Computed values

At the rev-vdW-DF2 level, MgSnO₂ [P4mm, #99] shows a volume per atom of 18.0 Å3/atom. At the MACE-MPA-0 (machine-learned potential) level, Hf2TiMoSi2 [P21/m] (-1.2% biaxial strain in the (010) plane) shows a volume per atom of 16.6 Å3/atom.